r²SCAN gives Hf2N2Po in P21/m (remark: another defect is cheaper) a minimum anti-site pair energy of 10.20 eV. r²SCAN gives cubic FeNi₆Si in Fm-3m, no. 225 (elements: metals) a minimum anti-site pair energy of -0.25 eV. r²SCAN predicts that rhombohedral Li₁₃Zn₄N₇ in R-3m, no. 166 has a minimum anti-site pair energy of 0.17 eV. LDA predicts that orthorhombic NaScSnO₄ in Pmc2₁, no. 26 (elements: metals) has a minimum anti-site pair energy of 0.10 eV. r²SCAN predicts that CoAl5 in I4/mcm has a minimum anti-site pair energy of 2.25 eV. r²SCAN gives trigonal Y₃CuSb₃ in P3m1, no. 156 (elements: metals) (remark: another defect is cheaper) a minimum anti-site pair energy of 2.86 eV. r²SCAN+rVV10 predicts that orthorhombic RaSmCdPSe₂ in Pnma, no. 62 has a minimum anti-site pair energy of 2.10 eV. r²SCAN+rVV10 gives trigonal Cs₂InRhTe₂Se₂ in P-3m1, no. 164 a minimum anti-site pair energy of 2.78 eV.